DFT results

Calculations on orthorhombic Hf$_{2}$AgAu (space group Pmma) with r2SCAN yield a density of states at the Fermi energy of 0.48 per eV per atom.
Calculations on cubic FeNiRhZn (space group F$\bar{4}$3m) with r2SCAN yield a density of states at the Fermi energy of 0.75 per eV per atom.
With r2SCAN, we obtain for monoclinic Sr$_{2}$PtZn$_{2}$ (space group C2/m) a density of states at the Fermi energy of 0.60 per eV per atom.
Calculations on tetragonal Ca$_{2}$Pd$_{4}$GaGe$_{3}$ (space group P$\bar{4}$m2) with r2SCAN yield a density of states at the Fermi energy of 0.47 per eV per atom.
With r2SCAN, we obtain for tetragonal Ti$_{5}$MnFe$_{4}$ (space group P4/mmm) a density of states at the Fermi energy of 0.32 per eV per atom.
Calculations on K2NiF4-type Ba2RuO4 (space group I4/mmm) with r2SCAN yield a density of states at the Fermi energy of 0.29 per eV per atom.
Calculations on orthorhombic Y$_{6}$Ru$_{5}$In (space group Cmmm) with r2SCAN yield a density of states at the Fermi energy of 0.38 per eV per atom.
Calculations on rhombohedral Zr$_{3}$TaS$_{8}$ (space group R$\bar{3}$m) with r2SCAN+rVV10 yield a density of states at the Fermi energy of 0.33 per eV per atom.